DFT results

Task: estimate the EAM (force field) result for TiCoNiAl (Pmmm).
Answer: frequency of the lowest Γ-point optical mode (negative values denote imaginary frequencies) -64.70 1/cm